Calculated properties

| formula | symmetry | case | functional | remark | result |
|---|---|---|---|---|---|
| Al₆WTi | #12 | - | GGA-PBEsol | - | DOS within ~0.4 eV of E_F 0.300 states/eV per atom |
| WMo3Pt2Ag2 | Pm | - | GGA-PBEsol | - | cell parameter a 5.571 Å; lattice parameter b 4.503 Å; unit-cell parameter c 5.590 Å; ∠(a, c) of the conventional cell 118.5 ° |
| SnHfS₄ | #156 | - | rev-vdW-DF2 | - | theoretical widest gap in the density of states around E_F 1.046 eV; theoretical electronic gap between occupied and empty levels 1.046 eV |
| InSbS2Te | - | sheet | GGA-PBEsol | doubtful | conduction band minimum below the vacuum level 5.13 eV |